At the PET-OMat-S (machine-learned potential) level, the point defect C_i (q = 0) in tetragonal CrSi (P4/nmm, #129) (32-atom cell, Cr-rich) shows a formation energy E_f of 2.07 eV.
According to GGA-PBEsol, triclinic Pt4Sn3GeSe4 (P1, #1) has a ΔH_mix relative to PtSnSe (Pca21) and PtGeSe (Pca21) of 14.89 meV per atom.
According to GGA-PBEsol, the point defect As_N (next to 2 Al and 2 Ga) in monoclinic Ga2Al2NP3 (Pm, #6) (1 in 4) has a calculated largest gap near EF of 0.552 eV and a calculated energy gap between occupied and unoccupied states of 0.552 eV.
At the r²SCAN level, the point defect Cu_Rh in tetragonal SrRhNiGa2 (I-4m2, #119) (1 in 5) shows a unit-cell parameter a of 4.111 Å, a unit cell dimension c of 10.98 Å, an average nearest-neighbor distance at the 4-coordinate dopant site of 2.410 Å and a volume change per atom of -0.477 %.
According to PET-MAD-S 1.6 (machine-learned potential), the point defect Hf_Nb (q = 0) in trigonal HfTa2NbN4 (P3m1, #156) (32-atom cell, from the pure elements) has a formation energy E_f of -1.23 eV.
According to HSEsol+SOC, a (11-20) slab of hexagonal HfAgZn (P-6m2, #187) (11.3 Å film) has a calculated bandgap energy of 0.00 eV.
According to HSE, the point defect Zn_Hf (q = 0) in tetragonal ZnHfN2 (I-42d, #122) (32-atom cell) has a calculated largest gap near EF of 2.355 eV, a calculated energy gap between occupied and unoccupied states of 0.000 eV, a total spin moment per cell of 2 Bohr magnetons and a highest spin moment of any atom of 0.351 Bohr magnetons.
According to SevenNet-0 (machine-learned potential), Au substituting for Pd in VPd12 (Im-3) (1 in 24) has a substitution energy E_sub of -0.07 eV.
At the r²SCAN level, a (10-10) slab of hexagonal BaAu5 (P6/mmm, #191) (4.0 Å film) (remark: doubtful) shows a D(E) averaged from about 0.2 eV below to about 0.2 eV above EF of 0.354 states/eV per atom.
At the HSE level, rhombohedral Ag4CoIr3Te8 (R-3m, #166) (remark: doubtful: it includes the strain energy of another functional's geometry) shows a heat of formation of -0.26 eV atom⁻¹.
At the TM level, PdFeCl4 (I-4) shows a highest spin moment of any atom of 3.477 Bohr magnetons.
At the DFT-LDA level, a (110) film of MgTi2Mo (about 9 Å thick (on the ordered crystal's own axes), with Cd for the outermost Mg) shows an electron work function of 4.60 eV.
At the GGA-PBEsol level, PbTiAlSnO6 (Pm) shows a density of 6.763 g/cc, an average nearest-neighbor distance of 1.933 Å, a unit-cell parameter a of 5.670 Å, a lattice constant b of 3.695 Å, a unit cell dimension c of 5.928 Å and an angle between the a and c axes of the conventional cell of 100.8 °.
At the HSE level, monoclinic SrCaAuP (Cm, #8) shows a θD^el of 166.7 K.
According to BEEF-vdW, a (11-20) slab of hexagonal BaIr (P63/mmc, #194) (10.5 Å film) (remark: doubtful) has a D(E) averaged from about 0.2 eV below to about 0.2 eV above EF of 0.570 states/eV per atom.
According to r2SCAN+rVV10, a 2D sheet of monoclinic SnSe (P21/m, #11) (1 layer) has an average nearest-neighbor distance of 2.677 Å, a thickness between the outermost atoms of 2.839 Å and a unit-cell parameter a of 4.261 Å.